Within r²SCAN, a neutral Al interstitial in In2Al4N5As (P3m1) (48-atom cell, from the pure elements) (remark: doubtful) is found to have a defect formation energy of 3.7 eV.

Within r²SCAN, a Nb atom occupying a Zr lattice site in rock-salt CZr (Fm-3m) (1 of 16 replaced) is found to have a cell parameter a of 4.695 Å, an average distance from the dopant site to its 6 nearest neighbors of 2.298 Å and a volume change per atom of -1.023 %.

rhombohedral BiCs2I6In (R3) was studied in r²SCAN (remark: doubtful), where its volume equals 49 A^3/atom.

Within SOGGA, a Cd atom occupying an Au lattice site in trigonal As4Au2Ba3Zn2 (P-3m1) (1 of 6 replaced) (remark: doubtful: the moment doesn't fit the electron count, so bands are partly filled on this k-mesh) is found to have a cell spin magnetic moment of 0.535 μB and a highest spin moment of any atom of 0.018 μB.

A neutral Ti-site vacancy in tetragonal In3Ti (I4/mmm) (36-atom supercell) was studied in PBEsol, where its electronic density of states near the Fermi level (within about 0.4 eV) equals 0.542 states/eV per atom.

rhombohedral BiKSeTe (R3m) was studied in PET-OMAD-S (machine-learned potential), where its volume equals 33 A^3/atom.

Within PBEsol, a neutral S-site vacancy (site 2 of 3) in monoclinic ordered ZnS0.5Se0.5 (Cm) (36 atoms per supercell, pure elements as reference) is found to have a defect formation energy of 3.7 eV.

Bi substituting for Sb in Hf10VSnSb4 (C2) (1 in 8) was studied in SevenNet-l3i5 (machine-learned potential), where its substitution energy equals 1.1 eV.

triclinic Al2Cs2O9P2 (P-1) was studied in r²SCAN, where its cell parameter a equals 4.928 Å, its cell length b equals 7.147 Å and its c lattice constant equals 8.082 Å.

Within PBEsol+DMFT, a neutral Cu-site vacancy in tetragonal CCuMnY2 (P4/mmm) (30-atom supercell) (remark: not the ground state) is found to have a largest paramagnetic-state d-shell local moment at long times of 2.533 μB and a largest instantaneous d-shell magnetic moment of 2.963 μB.

The (10-11) surface of Y4Zr3O12 (R-3) (9.6 Å film) was studied in LDA, where its E_vac − E_CBM equals 2.2 eV.

Within PBEsol, Al substituting for Ni in Ni2GeO4 (Fd-3m) (1 in 8) is found to have a substitution energy of -4.7 eV.

Within BLYP, Hf substituting for Zr in MgZrRhIn (F-43m) (1 in 16) (remark: doubtful: it includes the strain energy of another functional's geometry) is found to have a substitution energy of 0.3 eV.

Within r²SCAN, a Zn atom occupying a Mn lattice site (next to 6 Al and 6 Mn) in γ2-Al8Mn5 (1 of 10 replaced) is found to have a substitution energy of 0.4 eV.

monoclinic Al5As4Ga3Sb4 (Cm) was studied in SevenNet-l3i5+D3(BJ) (machine-learned potential), where its volume equals 26 A^3/atom.

The (100) facet of tetragonal AgBaCuSb2 (P4/nmm) (film thickness 9.4 Å) was studied in r²SCAN, where its electronic density of states near the Fermi level (within about 0.2 eV) equals 0.429 states/eV per atom.

Within PBEsol, orthorhombic Mo6Nb5Ti (Immm) is found to have a minimum optical phonon frequency ω_min at the Γ point (imaginary modes negative) of 135.8 1/cm.

Within HSE06, a neutral O-site vacancy (site 1 of 2) in tetragonal LuNbO8Si2 (I-4) (60 atoms per supercell, pure elements as reference) is found to have a defect formation energy of 5.7 eV.

Within HSE06, a neutral Sc-site vacancy in cubic Cu6O8Sc (Fm-3m) (60 atoms per supercell, pure elements as reference) (remark: doubtful: it includes the strain energy of another functional's geometry) is found to have a defect formation energy of 12.1 eV.

Within r2SCAN+D3(BJ), an ultrathin sheet of monoclinic ordered Hf0.8Zr0.2Se2 (C2/m) (2-layer slab) is found to have a valence band maximum below the vacuum level of 5.9 eV.

Within r2SCAN+D3(BJ), a Se atom occupying a Br lattice site (1-fold site) in tetragonal Br3NbO (P-42_1m) (1 of 24 replaced) is found to have a cell spin magnetic moment of 1 μB and a highest spin moment of any atom of 0.603 μB.

Within r2SCAN+D3(BJ)-ATM, HfTaVC2 (R3m) is found to have an electronic density of states near the Fermi level (within about 0.2 eV) of 0.447 states/eV per atom.

Within r²SCAN, a (11-20)-oriented slab of AgGaZn (≈9 Å thick, Ag → Li substitution at the outermost Ag sites) is found to have an electronic density of states near the Fermi level (within about 0.2 eV) of 0.300 states/eV per atom.

Within PBEsol+DMFT, a (110) film of Hf2MnRh (about 9 Å thick, with Ir for the outermost Mn) is found to have a calculated energy band gap of 0.0 eV.